Simulation summary

gas-phase reaction Hf(CH3)2Cp2 + Si(NH2)4 → Hf(CH3)2(NH2)Cp + Si(NH2)3(cyclo[CHCHCHCHCH]), second reactant: a molecular model of an amino group; surface modeled: silicon nitride
functional: transition-state theory with Eckart tunneling on ωB97M-V//ωB97X-D3(BJ)
remark: not checked against measurements; another of the model's groups binds in the highest saddle, which may lie too low; a lower saddle may exist
base-10 logarithm of the high-pressure-limit probability of reaction per collision at 100 °C: -26.2
base-10 logarithm of the high-pressure-limit probability of reaction per collision at 200 °C: -22.2
base-10 logarithm of the high-pressure-limit probability of reaction per collision at 300 °C: -19.5
base-10 logarithm of the high-pressure-limit probability of reaction per collision at 400 °C: -17.7

protonolysis reaction Al(C2H5)2(CH3O)(g) + CH3OH(g) → Al(C2H5)(CH3O)2(g) + C2H6(g)
functional: transition-state theory with Eckart tunneling on ωB97M-V//ωB97X-D3(BJ)
remark: this method missed its lab check on rates; overstated, as the saddle lies below the reactants
base-10 logarithm of the high-pressure-limit probability of reaction per collision at 100 °C: -3.5
base-10 logarithm of the high-pressure-limit probability of reaction per collision at 200 °C: -3.9
base-10 logarithm of the high-pressure-limit probability of reaction per collision at 300 °C: -4.2
base-10 logarithm of the high-pressure-limit probability of reaction per collision at 400 °C: -4.4

protonolysis reaction TaBr2I3(g) + HI(g) → TaBrI4(g) + HBr(g)
functional: transition-state theory with Eckart tunneling on ωB97M-V//ωB97X-D3(BJ)
remark: this method missed its lab check on rates
base-10 logarithm of the high-pressure-limit probability of reaction per collision at 100 °C: -9.2
base-10 logarithm of the high-pressure-limit probability of reaction per collision at 200 °C: -8.1
base-10 logarithm of the high-pressure-limit probability of reaction per collision at 300 °C: -7.4
base-10 logarithm of the high-pressure-limit probability of reaction per collision at 400 °C: -6.9

vapor-phase conversion of Ta(CH3)3Cl2 to Ta(CH3C(O)O)(CH3)3Cl by protonolysis with CH3C(O)OH (byproduct HCl)
functional: transition-state theory with Eckart tunneling on ωB97M-V//ωB97X-D3(BJ)
remark: this method missed its lab check on rates
base-10 logarithm of the high-pressure-limit probability of reaction per collision at 100 °C: -5.4
base-10 logarithm of the high-pressure-limit probability of reaction per collision at 200 °C: -5.5
base-10 logarithm of the high-pressure-limit probability of reaction per collision at 300 °C: -5.6
base-10 logarithm of the high-pressure-limit probability of reaction per collision at 400 °C: -5.6

gas-phase abstraction Ti(CH3)2Cp2 + Cl → Ti(CH2)(CH3)Cp2 + HCl
functional: transition-state theory with Eckart tunneling on ωB97M-V//ωB97X-D3(BJ)
remark: not checked against measurements; in ωB97M-V at 300 °C it's limited by collisions, so only an upper bound; overstated, as the saddle lies below the reactants
base-10 logarithm of the high-pressure-limit probability of reaction per collision at 100 °C: 0.0
base-10 logarithm of the high-pressure-limit probability of reaction per collision at 200 °C: 0.0
base-10 logarithm of the high-pressure-limit probability of reaction per collision at 300 °C: 0.0
base-10 logarithm of the high-pressure-limit probability of reaction per collision at 400 °C: 0.0

gas-phase protolysis Cu(P(CH3)3)Cp + CH3OH → Cu(P(CH3)3)(CH3O) + CpH
functional: transition-state theory with Eckart tunneling on ωB97M-V//ωB97X-D3(BJ)
remark: this method missed its lab check on rates
base-10 logarithm of the high-pressure-limit probability of reaction per collision at 100 °C: -14.4
base-10 logarithm of the high-pressure-limit probability of reaction per collision at 200 °C: -12.6
base-10 logarithm of the high-pressure-limit probability of reaction per collision at 300 °C: -11.3
base-10 logarithm of the high-pressure-limit probability of reaction per collision at 400 °C: -10.4

gas-phase abstraction Ni(dmap)_2 + CH3 → Ni(CH3N(CH3)CH2CH(CH2)O)(dmap) + CH4, dmap = 1-dimethylamino-2-propoxide, dmap: 1-dimethylamino-2-propoxide
functional: transition-state theory with Eckart tunneling on ωB97M-V//ωB97X-D3(BJ)
remark: not checked against measurements
base-10 logarithm of the high-pressure-limit probability of reaction per collision at 100 °C: -10.4
base-10 logarithm of the high-pressure-limit probability of reaction per collision at 200 °C: -9.3
base-10 logarithm of the high-pressure-limit probability of reaction per collision at 300 °C: -8.5
base-10 logarithm of the high-pressure-limit probability of reaction per collision at 400 °C: -7.8

gas-phase ligand exchange Rh(Me-amd)(CO)2 + Zn(C2H5)2 → Rh(C2H5)(CO)2 + Zn(Me-amd)(C2H5), Me-amd: N,N'-dimethylacetamidinate
functional: transition-state theory with Eckart tunneling on ωB97M-V//ωB97X-D3(BJ)
remark: not checked against measurements; overstated, as the saddle lies below the reactants
base-10 logarithm of the high-pressure-limit probability of reaction per collision at 100 °C: -6.8
base-10 logarithm of the high-pressure-limit probability of reaction per collision at 200 °C: -6.9
base-10 logarithm of the high-pressure-limit probability of reaction per collision at 300 °C: -6.9
base-10 logarithm of the high-pressure-limit probability of reaction per collision at 400 °C: -6.9

gas-phase abstraction Co(EtCp)2 + H → Co(cyclo[C(CH2CH2)CHCHCHCH])(EtCp) + H2
functional: transition-state theory with Eckart tunneling on ωB97M-V//ωB97X-D3(BJ)
remark: not checked against measurements
base-10 logarithm of the high-pressure-limit probability of reaction per collision at 100 °C: -7.4
base-10 logarithm of the high-pressure-limit probability of reaction per collision at 200 °C: -6.4
base-10 logarithm of the high-pressure-limit probability of reaction per collision at 300 °C: -5.6
base-10 logarithm of the high-pressure-limit probability of reaction per collision at 400 °C: -5.1

gas-phase oxidative addition of HBr to RhCl3 to form RhHBrCl3
functional: transition-state theory with Eckart tunneling on ωB97M-V//ωB97X-D3(BJ)
remark: this method missed its lab check on rates; a ground state's spin is unsure; needs a change of spin, so may be far slower; may be far slower at low pressure; a path in another spin may be far faster
log_10 Pr (reaction probability per collision, triplet path, HPL, 100 °C): -14.4
log_10 Pr (reaction probability per collision, triplet path, HPL, 200 °C): -12.0
log_10 Pr (reaction probability per collision, triplet path, HPL, 300 °C): -10.4
log_10 Pr (reaction probability per collision, triplet path, HPL, 400 °C): -9.3

gas-phase ligand exchange Ru(MeCp)2 + AlCl3 → Ru(MeCp)Cl + Al(MeCp)Cl2
functional: transition-state theory with Eckart tunneling on ωB97M-V//ωB97X-D3(BJ)
remark: not checked against measurements; in ωB97M-V at 300 °C it's limited by the products' separation, so only an upper bound
base-10 logarithm of the high-pressure-limit probability of reaction per collision at 100 °C: -31.4
base-10 logarithm of the high-pressure-limit probability of reaction per collision at 200 °C: -24.3
base-10 logarithm of the high-pressure-limit probability of reaction per collision at 300 °C: -19.8
base-10 logarithm of the high-pressure-limit probability of reaction per collision at 400 °C: -16.5

gas-phase abstraction Co(Me-amd)2 + CH3 → Co(CH3NC(CH2)NCH3)(Me-amd) + CH4, Me-amd: N,N'-dimethylacetamidinate
functional: transition-state theory with Eckart tunneling on ωB97M-V//ωB97X-D3(BJ)
remark: not checked against measurements
base-10 logarithm of the high-pressure-limit probability of reaction per collision at 100 °C: -9.1
base-10 logarithm of the high-pressure-limit probability of reaction per collision at 200 °C: -8.2
base-10 logarithm of the high-pressure-limit probability of reaction per collision at 300 °C: -7.5
base-10 logarithm of the high-pressure-limit probability of reaction per collision at 400 °C: -6.9

gas-phase ligand exchange NbCp(CO)4 + Al(CH3)3 → Nb(CH3)(CO)4 + Al(CH3)2Cp
functional: transition-state theory with Eckart tunneling on ωB97M-V//ωB97X-D3(BJ)
remark: not checked against measurements; part of the path wasn't followed, so the barrier may be higher
base-10 logarithm of the high-pressure-limit probability of reaction per collision at 100 °C: -33.5
base-10 logarithm of the high-pressure-limit probability of reaction per collision at 200 °C: -26.3
base-10 logarithm of the high-pressure-limit probability of reaction per collision at 300 °C: -22.7
base-10 logarithm of the high-pressure-limit probability of reaction per collision at 400 °C: -20.3

the gas-phase reaction MoH2Cp2 + Si(NH2)4 → MoH2(NH2)Cp + Si(NH2)3(cyclo[CHCHCHCHCH]), second reactant: a molecular model of an amino group; surface modeled: silicon nitride
functional: transition-state theory with Eckart tunneling on ωB97M-V//ωB97X-D3(BJ)
remark: not checked against measurements; another of the model's groups binds in the highest saddle, which may lie too low; a lower saddle may exist
base-10 logarithm of the high-pressure-limit probability of reaction per collision at 100 °C: -40.7
base-10 logarithm of the high-pressure-limit probability of reaction per collision at 200 °C: -33.5
base-10 logarithm of the high-pressure-limit probability of reaction per collision at 300 °C: -28.8
base-10 logarithm of the high-pressure-limit probability of reaction per collision at 400 °C: -25.4

the gas-phase ligand exchange Ru(acac)3 + BH3 → RuH(acac)2 + BH2OC(CH3)(CHC(CH3)(O)), acac: acetylacetonate
functional: transition-state theory with Eckart tunneling on ωB97M-V//ωB97X-D3(BJ)
remark: not checked against measurements; overstated, as the saddle lies below the reactants
base-10 logarithm of the high-pressure-limit probability of reaction per collision at 100 °C: -3.2
base-10 logarithm of the high-pressure-limit probability of reaction per collision at 200 °C: -3.7
base-10 logarithm of the high-pressure-limit probability of reaction per collision at 300 °C: -4.0
base-10 logarithm of the high-pressure-limit probability of reaction per collision at 400 °C: -4.2